Calculated properties

Crystal & Theory & Remark & Adsorption energy from the free atom, once it has entered or rearranged the surface [eV] \\
\hline
a single Ru adatom on Cu(100) with Ge in a quarter of its top layer & r²SCAN+rVV10 & this method missed its lab check on metal adatoms; functionals disagree on its spin; the added element's arrangement is assumed; one such structure, met by chance & -5.384 \\
homoepitaxial Ru adatom at the A step of Ru(0001) (square microfacet, Bi in every third edge site) & PBEsol & the same calculation in r2SCAN+rVV10 missed its lab check on metal adatoms; functionals disagree on its spin; the added element's arrangement is assumed; one such structure, met by chance & -8.076 \\